We ran r2SCAN+U and HSE06 on HoCrO3 in Pnma and found that its electronic part of the relative permittivity (εel) is 4.60, its ionic contribution to the dielectric constant is 10.9, its n is 2.15, its birefringence magnitude is 0.037, its normal-incidence reflectivity from ε∞ is 0.133 and its optical polarizability is 7.05 Å³ per formula unit.
When hole carriers in Ba₃O₉Te₂ in P6₃/mmc is calculated with HSE06+SOC, the S at carrier concentration 1e+18 cm⁻³ and T = 600 K is 756 uV/K, the S at carrier concentration 1e+19 cm⁻³ and T = 600 K is 558 uV/K, the S at carrier concentration 1e+20 cm⁻³ and T = 600 K is 361 uV/K and the S at carrier concentration 1e+21 cm⁻³ and T = 600 K is 173 uV/K.
When CrLiS₄Sn in Imma (at 600 kelvin) is calculated with r2SCAN, the wavenumber below which modes carry 50% of the heat in a polycrystal with 100 nm grains is 64 cm⁻¹ and the wavenumber below which modes carry 90% of the heat in a polycrystal with 100 nm grains is 208 cm⁻¹.
When hole carriers in Ca₃In₂P₄ in Pnnm is calculated with HSE06+SOC, the max. power factor/τ (T = 300 K) is 3.9 ×10¹⁰ W/(m K² s), the max. power factor/τ (T = 600 K) is 12 ×10¹⁰ W/(m K² s) and the max. power factor/τ (T = 900 K) is 24 ×10¹⁰ W/(m K² s).